optPBE-vdW run on CsNaZnS2 in C2/c finished: hole conductivity effective mass (directional harmonic mean) = 0.852 m_e
LDA run on rhombohedral AlBi2O6Sc in R3, no. 146 (remark: doubtful) finished: hole conductivity effective mass (directional harmonic mean) = 2.030 m_e
PBEsol run on cubic InMgRhTi in F-43m, no. 216 finished: hole conductivity effective mass (directional harmonic mean) = 0.938 m_e, isotropic shear modulus μ (Hill approximation) = 38.33 GPa, Young's modulus E in the Hill approximation = 104.7 GPa, elastic tensor component C11 = 150.5 GPa, elastic tensor component C12 = 119.7 GPa
r2SCAN+D3(BJ) run on monoclinic Ga3InSSe2Te in Cm, no. 8 finished: hole conductivity effective mass (directional harmonic mean) = 0.379 m_e, frequency of the highest optical mode at Γ in the computed cell = 307.8 cm⁻¹, mixing energy relative to In4TeSe2S and Ga4TeSe2S in the Cm structure = 8.641 meV/atom
WC run on cubic GaMgRhTi in F-43m, no. 216 finished: hole conductivity effective mass (directional harmonic mean) = 0.925 m_e
OFR2 run on Sc3Al2GaN6 in P3m1 finished: hole conductivity effective mass (directional harmonic mean) = 4.162 m_e
r2SCAN run on monoclinic Cl5Fr2K3 in C2/m, no. 12 (remark: doubtful) finished: hole conductivity effective mass (directional harmonic mean) = 2.104 m_e
r2SCAN run on Mg2SiTe2Se2 in Fmm2 finished: hole conductivity effective mass (directional harmonic mean) = 0.833 m_e, frequency of the highest optical mode at Γ in the computed cell = 411.5 cm⁻¹, mixing energy relative to Mg2SiSe4 and Mg2SiTe4 in the I-42m structure = 8.673 meV/atom
r2SCAN run on FrLi3S2 in P-3m1 finished: hole conductivity effective mass (directional harmonic mean) = 2.973 m_e
WC run on cubic Cs2O6RuSr in Fm-3m, no. 225 (remark: doubtful) finished: hole conductivity effective mass (directional harmonic mean) = 3.566 m_e
r2SCAN run on cubic H6NaOsSc in F-43m, no. 216 finished: hole conductivity effective mass (directional harmonic mean) = 4.994 m_e
r2SCAN+D4 run on triclinic MgS2Se2Te2Zn5 in P1, no. 1 (remark: doubtful) finished: hole conductivity effective mass (directional harmonic mean) = 0.345 m_e
r2SCAN run on BaPbTe2 in R-3m finished: hole conductivity effective mass (directional harmonic mean) = 0.418 m_e
PBEsol run on CaMg2Te3 in Cmcm finished: hole conductivity effective mass (directional harmonic mean) = 0.304 m_e, isotropic shear modulus μ (Hill approximation) = 9.48 GPa, Young's modulus E in the Hill approximation = 26.15 GPa, frequency of the highest optical mode at Γ in the computed cell = 247.5 cm⁻¹, Poisson's ratio νH in the Hill approximation = 0.379, polycrystalline longitudinal sound velocity = 3.539 km s⁻¹
LAK run on B2NP in I-42d finished: hole conductivity effective mass (directional harmonic mean) = 0.914 m_e
r2SCAN run on monoclinic Mg2Pb2Se3Te in Cm, no. 8 finished: hole conductivity effective mass (directional harmonic mean) = 0.376 m_e
PBEsol run on orthorhombic O4Se3Y4 in Amm2, no. 38 finished: hole conductivity effective mass (directional harmonic mean) = 0.188 m_e
r2SCAN+D3(BJ) run on tetragonal Ba2O8Sr4Zr in I4/mmm, no. 139 finished: hole conductivity effective mass (directional harmonic mean) = 0.857 m_e, frequency of the highest optical mode at Γ in the computed cell = 567.3 cm⁻¹, mixing energy relative to Sr6ZrO8 and Ba6ZrO8 in the Fm-3m structure = 37.24 meV/atom
EV93 run on rhombohedral Na2O8PbSe2 in R-3m, no. 166 finished: hole conductivity effective mass (directional harmonic mean) = 2.251 m_e
r2SCAN run on tetragonal Al2CO in P-4m2, no. 115 finished: hole conductivity effective mass (directional harmonic mean) = 0.698 m_e
GLLB-SC run on cubic CaSiSr in F-43m, no. 216 (remark: doubtful) finished: hole conductivity effective mass (directional harmonic mean) = 0.718 m_e
r2SCAN run on monoclinic Ga2O7Si2 in C2/m, no. 12 (remark: doubtful) finished: hole conductivity effective mass (directional harmonic mean) = 1.597 m_e
SG4 run on rhombohedral CaLi2Na2P2 in R-3m, no. 166 (remark: doubtful) finished: hole conductivity effective mass (directional harmonic mean) = 0.381 m_e
r2SCAN+D3(BJ)-ATM run on trigonal Se6Sn2Zr in P-3m1, no. 164 finished: hole conductivity effective mass (directional harmonic mean) = 0.312 m_e
r2SCAN+rVV10 run on Cd2Zn3STe4 in R3m finished: hole conductivity effective mass (directional harmonic mean) = 0.246 m_e
TASK run on MgIn2SeS2Te in P1 (remark: doubtful) finished: hole conductivity effective mass (directional harmonic mean) = 0.517 m_e
LDA run on orthorhombic F2TeTh in Pmmn, no. 59 (remark: doubtful) finished: hole conductivity effective mass (directional harmonic mean) = 0.440 m_e
r2SCAN run on PbPtO4 in I41md (remark: doubtful) finished: hole conductivity effective mass (directional harmonic mean) = 2.433 m_e
vdW-DF3-opt1 run on orthorhombic Ca2SSe2Sr in Immm, no. 71 finished: hole conductivity effective mass (directional harmonic mean) = 0.452 m_e, isotropic shear modulus μ (Hill approximation) = 35.33 GPa, Young's modulus E in the Hill approximation = 86.91 GPa, Poisson's ratio νH in the Hill approximation = 0.230, polycrystalline longitudinal sound velocity = 5.119 km s⁻¹
LDA run on triclinic Ag2BGaS3Se in P1, no. 1 (remark: doubtful) finished: hole conductivity effective mass (directional harmonic mean) = 0.681 m_e
PBEsol run on tetragonal ordered Sc0.2Ga0.8N in I-4m2, no. 119 finished: hole conductivity effective mass (directional harmonic mean) = 0.728 m_e, isotropic shear modulus μ (Hill approximation) = 74.63 GPa, Young's modulus E in the Hill approximation = 196.3 GPa, elastic tensor component C11 = 328.6 GPa, elastic tensor component C12 = 59.76 GPa
AM05 run on trigonal LiNaSe2Zn in P3m1, no. 156 finished: hole conductivity effective mass (directional harmonic mean) = 0.472 m_e